Computed values

r2SCAN meta-GGA gives thallium(I) orthoborate (Tl3BO3) in P63/m, #176 a density of 7.94 g/cm³, an energy above competing phases of -44 meV/atom and a cohesive energy of 4.45 eV/atom.
r²SCAN+rVV10 gives W2B in I4/mcm a density of 17.19 g/cm³, a cohesive energy of 7.97 eV/atom and a states at Fermi level of 0.536 per eV per atom. Experimentally, W2B (I4/mcm) has a density of 17.09 g/cm³.
HSE06 hybrid DFT predicts that Si31Bi in I-43m has a density of 2.73 g/cm³.
r2SCAN meta-GGA predicts that GeSi31 in I-43m, #217 has a density of 2.42 g/cm³, an energy above competing phases of 1 meV/atom and a cohesive energy of 4.64 eV/atom.
r2SCAN meta-GGA predicts that silicon-I has a density of 2.31 g/cm³, an energy above competing phases of 0 meV/atom and a cohesive energy of 4.67 eV/atom. When it is measured, the density is 2.3 g/cm³ (bulk) and the cohesive energy is 4.63 eV per atom (experimental).
r²SCAN+rVV10 gives SrIr2Ge2 in I4/mmm a density of 10.93 g/cm³, an energy above competing phases of -101 meV/atom, a cohesive energy of 5.77 eV/atom and a states at Fermi level of 0.24 per eV per atom.
r2SCAN meta-GGA predicts that Ba2AgO2Cl in R-3m, #166 has a density of 4.79 g/cm³, an energy above competing phases of -9 meV/atom and a cohesive energy of 4.57 eV/atom.
r²SCAN+rVV10 predicts that SrGaGeH in P3m1, #156 has a density of 5.08 g/cm³, an energy above competing phases of -51 meV/atom and a cohesive energy of 3.45 eV/atom.
r2SCAN meta-GGA predicts that Y2Ir2Cd in Immm, #71 has a density of 10.49 g/cm³, an energy above competing phases of -35 meV/atom, a cohesive energy of 5.47 eV/atom and a states at Fermi level of 0.60 per eV per atom.
r2SCAN meta-GGA gives Zr2Ir2Cd in Immm a density of 11.94 g/cm³, an energy above competing phases of 123 meV/atom, a cohesive energy of 5.99 eV/atom and a states at Fermi level of 0.64 per eV per atom.
r2SCAN meta-GGA predicts that Cu26Pb in Fm-3m has a density of 9.55 g/cm³, an energy above competing phases of 57 meV/atom, a cohesive energy of 3.80 eV/atom and a states at Fermi level of 0.21 per eV per atom.
r²SCAN+rVV10 predicts that Sc3GaO in Pm-3m, #221 has a density of 4.53 g/cm³, an energy above competing phases of -36 meV/atom, a cohesive energy of 5.38 eV/atom and a states at Fermi level of 0.57 per eV per atom.
r2SCAN meta-GGA gives Sc2Au in Pnma, #62 a density of 7.47 g/cm³, an energy above competing phases of -91 meV/atom, a cohesive energy of 4.54 eV/atom and a states at Fermi level of 0.57 per eV per atom.
r2SCAN meta-GGA gives BaGaSiH in P3m1, #156 a density of 4.72 g/cm³, an energy above competing phases of -10 meV/atom and a cohesive energy of 3.50 eV/atom.
r²SCAN+rVV10 gives Y2AsSe in P4/mmm a density of 5.75 g/cm³, an energy above competing phases of 9 meV/atom, a cohesive energy of 5.61 eV/atom and a states at Fermi level of 0.30 per eV per atom.
r²SCAN+rVV10 predicts that D022 titanium trialuminide has a density of 3.43 g/cm³, an energy above competing phases of 10 meV/atom, a cohesive energy of 4.47 eV/atom and a states at Fermi level of 0.39 per eV per atom. As measured, it has a density of 3.4 g/cm³.
r2SCAN meta-GGA gives RhCu26 in Fm-3m, #225 a density of 9.35 g/cm³, an energy above competing phases of -2 meV/atom, a cohesive energy of 3.95 eV/atom and a states at Fermi level of 0.23 per eV per atom.
r²SCAN+rVV10 gives HfAu2Zn in Fm-3m, #225 a density of 15.36 g/cm³, an energy above competing phases of 12 meV/atom, a cohesive energy of 4.46 eV/atom and a states at Fermi level of 0.37 per eV per atom.
r2SCAN meta-GGA gives LiPtIn2 in Fm-3m, #225 a density of 10.24 g/cm³, an energy above competing phases of 21 meV/atom, a cohesive energy of 3.61 eV/atom and a states at Fermi level of 0.23 per eV per atom.
r²SCAN+rVV10 gives MgOs3B4 in Cmcm, #63 a density of 12.68 g/cm³, a cohesive energy of 6.85 eV/atom and a states at Fermi level of 0.29 per eV per atom.
r²SCAN+rVV10 gives beryllium diboride (BeB2) in Cmcm, #63 a density of 2.21 g/cm³, an energy above competing phases of -40 meV/atom, a cohesive energy of 5.59 eV/atom and a states at Fermi level of 0.08 per eV per atom. In the lab, BeB2 (phase not stated) shows a density of 2.42 g/cm³ (theoretical density).
r2SCAN meta-GGA predicts that Zn16S15Br in I-43m, #217 has a density of 4.15 g/cm³, an energy above competing phases of 67 meV/atom, a cohesive energy of 3.06 eV/atom and a states at Fermi level of 0.10 per eV per atom.
r²SCAN+D4 gives YGeBr in P-3m1, #164 a density of 5.00 g/cm³ and a states at Fermi level of 0.27 per eV per atom.
r²SCAN+rVV10 predicts that LuGaCl in P-3m1, #164 has a density of 6.83 g/cm³, an energy above competing phases of 55 meV/atom, a cohesive energy of 4.47 eV/atom and a states at Fermi level of 0.08 per eV per atom.
r²SCAN+rVV10 gives Y2SbSe in P4/mmm, #123 a density of 5.88 g/cm³, an energy above competing phases of 15 meV/atom, a cohesive energy of 5.27 eV/atom and a states at Fermi level of 0.34 per eV per atom.